First-principles data

LuScMo2C4 [P-3m1], element: C | r²SCAN | mean screening shift of C 1s -1.60 eV